First-principles data

With r2SCAN, we obtain for ZrAu5P in P4/mmm, No. 123 a D(E) averaged from about 0.2 eV below to about 0.2 eV above EF of 0.541 states/eV per atom. Calculations on ZrCu2Ga in Fm-3m, No. 225 (uniaxially strained by -2.25% along [111]) with HISS+SOC yield a calculated E_gap of 0.00 eV. Calculations on BiInSb2Se6 in Imm2 with PBEsol yield an average volume per atom of 25.4 Å³/atom. With GFN1-xTB (tight binding), we obtain for Ge3Si2C in I-4m2, No. 119 (biaxially strained by +0.5% in the (001) plane) an average volume per atom of 19.8 Å³/atom. With r2SCAN+SOC, we obtain for Ti2W2CN3 in Pmm2, No. 25 a D(E) averaged from about 0.2 eV below to about 0.2 eV above EF of 0.258 states/eV per atom. Calculations on Sr4Zn in Pm-3m, No. 221 with PET-OMat-S (machine-learned potential) yield a bulk modulus B of 14 GPa. With LDA, we obtain for Ge2SeTe in R3m, No. 160 (biaxially strained by +1% in the (0001) plane) a strain-induced change in total energy of 1.430 meV/atom and an average of the two in-plane principal stresses (tension taken as positive) of 0.904 GPa. With r2SCAN, we obtain for In3AlAs2Bi2 in P3m1, No. 156 (lattice parameters set to In3AlAs2Sb2 values) a D(E) averaged from about 0.2 eV below to about 0.2 eV above EF of 0.080 states/eV per atom. With HISS, we obtain for Ga4Al2As3P3 in P3m1 a calculated Eg (direct) of 2.230 eV and a mh* (harmonic average over directions) of 0.282 m0. Calculations on AlSH in P1, No. 1 with optB88-vdW (remark: doubtful: the cell isn't fully relaxed) yield an average volume per atom of 19.0 Å³/atom. Calculations on SnV3CGe3 in P3m1, No. 156 (lattice parameters set to SnSi3CGe3 values) with PBEsol+SOC yield a D(E) averaged from about 0.2 eV below to about 0.2 eV above EF of 1.027 states/eV per atom, a largest local spin magnetic moment μ_spin of 1.150 μ_B and a largest single-atom μ_orb (magnitude) of 0.029 μ_B. With PBEsol, we obtain for NaLa2TaS6 in R3, No. 146 a bulk modulus B of 36 GPa. Calculations on V6InSb in Pm-3, No. 200 with optB86b-vdW yield a D(E) averaged from about 0.2 eV below to about 0.2 eV above EF of 1.577 states/eV per atom. Calculations on Cs2SbOF5 in I4mm with LDA yield an electron effective mass m* of 0.74 m0. With PBEsol, we obtain for ZrCoGe2Si2 in R3m, No. 160 a ρ0λ within the basal plane of 22.00 10⁻¹⁶ Ω m², a product of resistivity and electron mean free path along the c direction of 15.97 10⁻¹⁶ Ω m², a ν_VRH of 0.279, a polycrystalline longitudinal sound velocity of 6.169 km s⁻¹, a transverse wave speed cT in a polycrystalline solid of 3.413 km s⁻¹ and a θD from elastic constants of 448.8 K. With MACE-MPA-0+D3(BJ) (machine-learned potential), we obtain for Ba3In2As4 in C2/c, No. 15 a Hill shear modulus of 20.91 GPa, an E_VRH of 53.77 GPa, a highest zone-center phonon frequency of the computed cell of 202.0 cm⁻¹, a ν_VRH of 0.286, a polycrystalline longitudinal sound velocity of 3.566 km s⁻¹ and a transverse wave speed cT in a polycrystalline solid of 1.952 km s⁻¹. With EAM (force field), we obtain for NiAuAl2 in R3m, No. 160 (remark: doubtful: it relaxed to a cell whose proportions differ from the given one's by over 8%) a Hill shear modulus of 32.35 GPa, an E_VRH of 88.37 GPa, an elastic stiffness constant C11 of 168.4 GPa, an elastic stiffness constant C12 of 95.78 GPa, an elastic stiffness constant C13 of 77.90 GPa and an elastic stiffness constant C33 of 152.6 GPa. With HSE06, we obtain for YAu2Si2 in I4/mmm, No. 139 a lowest optical phonon frequency at Γ (imaginary shown as negative) of 50.05 cm⁻¹. Calculations on NiAu7 in Fm-3m with r2SCAN yield a λep of 0.163 and an electron mean free path (EMFP) at room temperature of 25.41 nm. With HSE06, we obtain for V3Ru in Immm, No. 71 a lowest optical phonon frequency at Γ (imaginary shown as negative) of 196.0 cm⁻¹. With LDA, we obtain for SbAlB2P4 in Pm, No. 6 (lattice parameters set to GaAlB2P4 values) a calculated E_gap of 0.00 eV. With SevenNet-0 (machine-learned potential), we obtain for PtCu3 in Pm-3m (-1.2% biaxial strain in the (001) plane) a lowest optical phonon frequency at Γ (imaginary shown as negative) of 107.6 cm⁻¹. Calculations on Mg2Zn2S3Se in Pm, No. 6 (uniaxially strained by +0.8% along [010]) with r2SCAN yield a strain-induced change in total energy of 0.310 meV/atom and an applied uniaxial stress (σ > 0 for tension) of 0.564 GPa. Calculations on HgZn3S3Se in P3m1, No. 156 with PET-OMAD-S (machine-learned potential) yield a bulk modulus B of 67 GPa.